DFT results

TPSS predicts that orthorhombic Au1 Rb1 S2 (Pmmm, orthorhombic) has a volume of 29.5 Å³ per atom.